Calculations on a surface Mo atom (bonded to 10 Mo, and to Cl and Ti of the adsorbate; 0.1 Å above the adsorbate-free surface's top heavy atom; one of 3 alike) beside the adsorbed product of the step TiCl3* → TiCl2* + Cl* (earlier: TiCl4 dissociates at its bond to Cl) on clean Mo(110) surface (θ = 0.89 nm⁻²) with r2SCAN on r2SCAN+rVV10 geometries (remark: the product may have lower forms) yield a ground-state q_Bader(Mo) of 0.14 e, a Bader charge on core-ionised Mo, counting the hole's positive charge of -0.31 e and a full span of initial-state Mo 3d5/2 XPS shifts within the set of like atoms (highest − lowest) of 0.15 eV.